TaNb4MoC3 (Cm) was studied in r²SCAN, where its average Mo-site bond length (3 nearest neighbors) equals 2.139 Å.